DFT results

With hybrid DFT (HSE06), we obtain for CsSnGaF$_6$ [P1] (under uniaxial strain of -2.4% in the [001] direction) a strain energy E$_s$ of 0.533 meV/atom and a longitudinal stress in uniaxial tension (+) or compression (−) of -0.362 GPa.
Calculations on delafossite AgInO$_2$ [R-3m] (+1.6% (11-20) biaxial strain) with M08-SO yield a calculated E$_{gap}$ of 4.33 eV. In the lab, unstrained AgInO2 (R-3m) shows a band gap of 2.0 eV.
With DFT (r2SCAN), we obtain for YCo$_2$P$_2$ [I4/mmm] (-1.6% (100) biaxial strain) a c-axis length of 9.198 Å, a density ρ of 6.645 g/cm³, a mean NN distance of 2.349 Å, a minimum first-shell distance around Co of 2.199 Å, a longest Co–neighbour distance in the first coordination sphere of 2.230 Å and a strain perpendicular to the (100) plane of 0.854 %.
Calculations on Cu2Br3Cl [Pm] (on the lattice of Ag2Br3Cl) with PBEsol+DMFT (remark: doubtful: the run may have ended in a false, metastable or unconverged electronic or spin state) yield a largest long-lived d-shell local moment in the paramagnetic state of 0.031 μ_B, a largest instantaneous d-electron local moment of 0.316 μ_B and a quasiparticle mass enhancement factor m*/m$_b$ of 1.003.
With TM, we obtain for BaAu$_2$SiSe$_4$ [I222] a CBM effective mass of 0.28 m_e.
With DFT (LDA), we obtain for Mg6GaSn [Amm2] an electronic density of states near the Fermi level (within about 0.2 eV) of 0.324 states/eV per atom.
With hybrid DFT (HSE06), we obtain for Ni$_3$Cu$_2$Ga [P2/m] (remark: doubtful: it relaxed to a cell whose proportions differ from the given one's by over 8%) a calculated E$_{gap}$ of 0.00 eV.
With MACE-MPA-0 (machine-learned potential), we obtain for RhAg4 [I4/m] a G$_H$ of 36.63 GPa, a Young's modulus E in the Hill approximation of 98.16 GPa, a C$_{11}$ of 141.7 GPa, a C$_{12}$ of 75.74 GPa, a C$_{13}$ of 87.65 GPa and a C$_{33}$ of 133.2 GPa.
With GLLB-SC, we obtain for ordered Sc$_{0.5}$Al$_{0.5}$N [R3m] (pressurized to 16 GPa) a calculated E$_{gap}$ of 5.52 eV.
With DFT (PBEsol), we obtain for La$_2$AgMg [Amm2] a density ρ of 6.211 g/cm³, a mean NN distance of 3.102 Å, an a of 4.924 Å, a cell length b of 3.493 Å, a c-axis length of 12.74 Å and an average of the 7 shortest interatomic distances from the La site of 3.339 Å.
Calculations on CaZn$_4$Se$_4$Te [Imm2] (+1.5% [100]/[010] shear strain) with DFT (r2SCAN) yield a mean NN distance of 2.529 Å, a minimum first-shell distance around Ca of 2.798 Å and a longest Ca–neighbour distance in the first coordination sphere of 2.800 Å.
Calculations on BaPdLiIn [R3m] with PET-MAD-S 1.6 (machine-learned potential) yield an atomic volume of 27.3 Å^3/atom.
With MACE-MPA-0 (machine-learned potential), we obtain for Ag2PbSe2O8 [R-3m] (remark: doubtful: the cell is unstable against strain in DFT) a C$_{11}$ of 70.54 GPa, a C$_{12}$ of 39.90 GPa, a C$_{13}$ of 40.72 GPa, a C$_{33}$ of 79.71 GPa and a C$_{44}$ of -18.18 GPa.
Calculations on CsAgPdO$_2$ [C2/m] with DFT (PBEsol) yield an atomic volume of 17.1 Å^3/atom.
Calculations on Cd4HgZnS6 [P3m1] with DFT (PBEsol) yield a Debye temperature (elastic) of 217.1 K.
Calculations on CrB-type NiB (+4.5% [100]/[010] shear strain) with DFT (r2SCAN) yield an electronic density of states near the Fermi level (within about 0.2 eV) of 0.272 states/eV per atom, a mean carrier speed at the Fermi energy of 4.835 10⁵ m/s, a strain energy E$_s$ of 6.873 meV/atom and a σ$_{shear}$ of 6.205 GPa.